Calculated properties

- ZrB2 (space group P6/mmm), Ni migration by the vacancy mechanism, on Zr's site, paired with a vacancy of Zr: r2SCAN Bader charge of Ni (in the lowest state) 0.23 e, magnetic moment of Ni (in the lowest state) 0.0 μB, relaxation volume (in the lowest state) -6.0 Å³, shortest Ni-B distance (in the lowest state) 2.12 Å
- NH2 on Si0.5Ge0.5(100) whose Si–Ge dimers carry OH on Si and H on Ge, alternating sides along the row, molecularly adsorbed at 0.82 per nm²: rev-vdW-DF2//r²SCAN+rVV10 (remark: not checked against measurements; one random arrangement of the alloy; at best metastable, as a reacted form is lower in r2SCAN+rVV10; a bond of the surface opens) adsorption energy (negative if bound) -2.20 eV